Simulation summary

crystal & case & functional & remark & segregation energy E$_{seg}$ (zero: solute substituting in bulk WSi$_{2}$, negative: bound) [eV] \\
\hline
tantalum substituted for silicon at the (114)[1$\bar{1}$0] symmetrical tilt grain boundary in C11b-structured WSi$_{2}$ & solute on the Si site 0.2 Å away from the interface plane, boundary area of 0.82 nm² per solute atom & r²SCAN & not checked against measurements & -2.12 \\